{"compound": "NiRh2Ti", "space_group": "P4/mmm", "system": "neutral Ni-on-Ti antisite defect (NiTi), 32-atom supercell", "method": "r2SCAN meta-GGA", "N(E) within ~0.4 eV of EF [states/eV per atom]": 0.914, "spin polarization around the Fermi energy [%]": -6.78, "net spin magnetization integrated over the cell [Bohr magnetons]": 9.638, "highest spin moment of any atom [Bohr magnetons]": 1.055}
{"compound": "SiSe2", "space_group": "P21/c", "system": "Cr incorporated on the Si sublattice (CrSi) (site 1 of 2), 1/8 substitution", "experimental value": "undoped SiSe2 (phase not stated): band gap 2.4 eV", "method": "r2SCAN+D3(BJ)", "calculated maximum gap around the Fermi energy [eV]": 0.606, "calculated gap between the highest occupied and lowest unoccupied levels [eV]": 0.606}
{"compound": "Pb4S3Se", "space_group": "Cmmm", "system": "neutral Pb vacancy (VPb) (site 2 of 4), 32-atom supercell", "method": "r2SCAN meta-GGA", "average outward movement of the atoms coordinating the defect site [angstrom]": 0.154, "displacement d_max of the most displaced host atom [angstrom]": 0.188}
{"compound": "Ti2MoAl", "system": "(110) film, about 14 Å thick, with W for the outermost Ti", "method": "HSE06 hybrid DFT", "N(E) within ~0.2 eV of EF [states/eV per atom]": 0.468}
{"compound": "Sc6Mg2CO", "space_group": "Fm-3m", "system": "neutral O vacancy (VO), 40-atom supercell", "method": "vdW-DF3-opt1", "N(E) within ~0.4 eV of EF [states/eV per atom]": 0.993}
{"compound": "SnMnTl2Te4(100) slab", "space_group": "I-42m", "system": "8.4 Å thin film", "method": "r2SCAN meta-GGA", "remark": "not the ground state", "surface energy γ [J/m2]": 0.18}
{"compound": "Ti3Te", "system": "thin film exposing the (111) face, thickness ~7 Å, Hf replacing the outermost Ti atoms", "method": "DFT (PBEsol)", "mean NN distance [angstrom]": 2.886, "separation of the outermost nuclei along the surface normal [angstrom]": 5.457, "first-neighbor distance from a substitutional site to the film's host atoms [angstrom]": 2.907}
{"compound": "SrSbS2I(010) slab", "space_group": "P21/m", "system": "13.1 Å thin film", "method": "DFT (PBEsol)", "CBM depth below vacuum [eV]": 3.23}
{"compound": "Sc5YS6", "space_group": "C2/m", "method": "PET-MAD-S 1.6 (machine-learned potential)", "volume per atom [Å³/atom]": 18.3}
{"compound": "VNiGe", "space_group": "Pnma", "system": "(001) surface, 10.5 Å film", "method": "r2SCAN meta-GGA", "vacuum work function [eV]": 4.50}
{"compound": "W3V2C2N3", "space_group": "P3m1", "system": "B incorporated on the N sublattice (B_N) (next to 6 W), 1/12 substitution", "method": "HSE06 hybrid DFT", "substitution energy [eV]": -0.04}
{"compound": "In3PAsSb", "space_group": "P-4m2", "method": "HSE06 hybrid DFT", "calculated maximum gap around the Fermi energy [eV]": 0.342, "calculated gap between the highest occupied and lowest unoccupied levels [eV]": 0.342}